First-principles data

At the DFT-HSE06 level, a W-for-Mo substitution in MoSi4Ti3 (No. 47) (1 in 4) shows a density of states within about 0.4 eV of the Fermi energy of 0.400 states/eV per atom. According to MACE-MPA-0 (machine-learned potential), a Sb-for-vanadium substitution in Pt2S6V (No. 164) (1 in 4) (remark: doubtful: it includes the strain energy of another functional's geometry) has an energy of substitution of 1.58 eV. At the PET-OMat-S (machine-learned potential) level, CdHgSe2Sn4Te4 (No. 5) shows a formation energy per atom of -0.28 eV per atom. According to HSEsol, Bi2I2SSe (No. 6) has an effective mass of electrons of 0.27 m0. At the TM level, a neutral Al vacancy defect (site 2 of 4) in Al8YZr3 (No. 156) (36-atom cell) shows a density of states within about 0.4 eV of the Fermi energy of 0.568 states/eV per atom. At the r²SCAN+D3(BJ) level, a sheet of MoReS3Se (P2/m) (2 layers) shows a cleavage energy Ecl of 0.51 J/m². At the DFT-HSE06 level, Al3GaMn4Nb4Ni4 (No. 215) (remark: doubtful: it includes the strain energy of another functional's geometry) shows an enthalpy of mixing ΔH_mix from the F-43m end members NbMnNiAl and NbMnNiGa of -0.268 meV/atom. At the DFT-r2SCAN level, Ni substituting for Co in CoGa2 (Fddd) (1 in 12) shows a density of states within about 0.4 eV of the Fermi energy of 0.536 states/eV per atom. According to DFT-HSE06, the (10-10) surface of HfNiGa (P-62m) (17.6 Å film) has a density of states within about 0.2 eV of the Fermi energy of 0.318 states/eV per atom. At the DFT (LDA) level, a neutral N antisite on the P site in AsIn4N2P (No. 156) (32-atom cell, from the pure elements) shows a defect formation enthalpy ΔHf of -0.10 eV. According to DFT-HSE06, Zr3AlN (Cmcm) has a density of states within about 0.2 eV of the Fermi energy of 0.397 states/eV per atom. At the PET-MAD-S 1.6 (machine-learned potential) level, a Be-for-Au substitution in auricupride (AuCu3) (1 in 8) shows an energy of substitution of 0.45 eV.